Simulation summary

formula & system & theory & remark & average initial-state Cu 2p core-level shift (CLS, binding-energy scale) from pristine bulk for 2 atoms in the shell 3.1 Å from the defect center, lower in value of the shell's 2 environments [eV] & copper 2p initial-state chemical shift in binding energy, referenced to the perfect lattice and averaged over the 6 atoms in the higher-valued of 2 distinct sets lying 3.1 Å from the centre of the defect [eV] & initial-state EB(defective) − EB(pristine) for Cu 2p, averaged over 4 atoms 3.2 Å from the defect center [eV] \\
\hline
cuprite cuprous oxide & Na_Cu, in the q = 0 charge state & DFT-r2SCAN & such values missed their lab check, which had only other elements & -0.02 & 0.08 & -0.01 \\